Rh5Zn4Ge [P4/mmm] | r2SCAN meta-GGA | NN Rh–Zn separation: 2.55 angstrom | NN Rh–Ge separation: 2.56 angstrom
TbAgSn [P63mc] | r2SCAN meta-GGA | NN Ag–Sn separation: 2.81 angstrom | NN Tb–Ag separation: 3.05 angstrom
AuPt6W [No. 123] | r2SCAN meta-GGA | nearest-neighbour spacing d(Pt–Pt): 2.72 angstrom | NN W–Pt separation: 2.72 angstrom | NN Pt–Au separation: 2.81 angstrom
Sc4SbSe2 [No. 63] | r2SCAN meta-GGA | NN Sc–Se separation: 2.59 angstrom | NN Sc–Sb separation: 2.89 angstrom
Ag2InAl [Pmm2] | r2SCAN meta-GGA | NN Ag–Al separation: 2.70 angstrom | NN Ag–In separation: 2.81 angstrom
CsAcTiO4 [P21/m] | r2SCAN meta-GGA | NN Ti–O separation: 1.79 angstrom | NN Ac–O separation: 2.48 angstrom | NN Cs–O separation: 3.04 angstrom
TlZn2KSb2 [No. 164] | r2SCAN+rVV10 | NN Zn–Sb separation: 2.60 angstrom | NN Zn–Tl separation: 3.53 angstrom | NN K–Sb separation: 3.67 angstrom
Zr2WMn3 [R-3m] | r2SCAN meta-GGA | NN W–Mn separation: 2.52 angstrom | NN Zr–Mn separation: 2.95 angstrom
MnPtAu2 [I4/mmm] | r2SCAN meta-GGA | NN Mn–Pt separation: 2.71 angstrom | NN Pt–Au separation: 2.84 angstrom | nearest-neighbour spacing d(Au–Au): 2.85 angstrom
Pt2MgLaP2 [No. 164] | r2SCAN meta-GGA | NN Pt–P separation: 2.38 angstrom | NN Mg–Pt separation: 2.89 angstrom | NN La–P separation: 3.10 angstrom
Cu3InS4 [Pmn21] | r2SCAN meta-GGA | NN Cu–S separation: 2.25 angstrom | NN In–S separation: 2.48 angstrom
Pb9Cl2O8F16 [No. 148] | r2SCAN+rVV10 | NN Cl–O separation: 1.45 angstrom | NN Pb–F separation: 2.33 angstrom
AgTlK2Br4 [No. 63] | r2SCAN+rVV10 | NN Ag–Br separation: 2.70 angstrom | NN K–Br separation: 3.13 angstrom | NN Tl–Br separation: 3.37 angstrom
Rb2MnBrCl5 [I4mm] | r2SCAN+U+rVV10 | NN Mn–Cl separation: 2.29 angstrom | NN Mn–Br separation: 2.46 angstrom | NN Rb–Cl separation: 3.48 angstrom
Ru6NbY5 [No. 71] | r2SCAN meta-GGA | NN Nb–Ru separation: 2.73 angstrom | NN Y–Ru separation: 2.83 angstrom
alpha-KNO3 [No. 62] | r2SCAN meta-GGA | NN N–O separation: 1.25 angstrom | NN K–O separation: 2.81 angstrom
BiV5O10 [P1] | r2SCAN+U | NN V–O separation: 1.76 angstrom | NN Bi–O separation: 2.32 angstrom
CuMgPdF6 [P42nm] | r2SCAN+U | NN Cu–F separation: 1.94 angstrom | NN Mg–F separation: 1.96 angstrom | NN Pd–F separation: 2.11 angstrom
Cu3SiSe4 [No. 121] | r2SCAN meta-GGA | NN Si–Se separation: 2.31 angstrom | NN Cu–Se separation: 2.38 angstrom
NiMoB [No. 62] | r2SCAN meta-GGA | NN Ni–B separation: 2.09 angstrom | NN Mo–B separation: 2.38 angstrom
ScTe [No. 187] | r2SCAN+rVV10 | NN Sc–Te separation: 2.96 angstrom
Zn4IrRh3 [No. 123] | r2SCAN meta-GGA | NN Rh–Zn separation: 2.58 angstrom | NN Ir–Zn separation: 2.60 angstrom
CaOHBr [No. 186] | r2SCAN meta-GGA | NN O–H separation: 0.97 angstrom | NN Ca–O separation: 2.35 angstrom | NN H–Br separation: 2.79 angstrom
Ba3Ge2Bi [No. 26] | r2SCAN meta-GGA | nearest-neighbour spacing d(Ge–Ge): 2.58 angstrom | NN Ba–Ge separation: 3.35 angstrom | NN Ba–Bi separation: 3.59 angstrom
HgN2I2 [No. 12] | r2SCAN+rVV10 | nearest-neighbour spacing d(N–N): 1.09 angstrom | NN Hg–I separation: 2.98 angstrom
Ni2MnMg3 [No. 227] | r2SCAN meta-GGA | NN Mn–Ni separation: 2.46 angstrom | NN Mg–Ni separation: 2.78 angstrom
C6H15BrN2O4 [No. 4] | r2SCAN+rVV10 | NN H–N separation: 1.03 angstrom | NN C–H separation: 1.09 angstrom | NN H–O separation: 1.10 angstrom | NN C–O separation: 1.23 angstrom | NN H–Br separation: 2.31 angstrom
Nb4RhS8 [No. 194] | r2SCAN meta-GGA | NN Rh–S separation: 2.42 angstrom | NN Nb–S separation: 2.45 angstrom
La4AsTeSe2 [No. 10] | r2SCAN+rVV10 | NN La–Se separation: 3.00 angstrom | NN La–As separation: 3.05 angstrom | NN La–Te separation: 3.20 angstrom
C12H15NO [No. 4] | r2SCAN+rVV10 | NN C–H separation: 1.08 angstrom | NN C–N separation: 1.16 angstrom | NN C–O separation: 1.21 angstrom | nearest-neighbour spacing d(C–C): 1.33 angstrom
InRhNiHf [No. 216] | r2SCAN meta-GGA | NN Hf–Ni separation: 2.75 angstrom | NN Hf–Rh separation: 2.75 angstrom | NN Ni–In separation: 2.75 angstrom
Sn2In3Ba [No. 12] | r2SCAN meta-GGA | nearest-neighbour spacing d(In–In): 2.89 angstrom | nearest-neighbour spacing d(Sn–Sn): 2.93 angstrom | NN In–Sn separation: 2.95 angstrom | NN Ba–Sn separation: 3.55 angstrom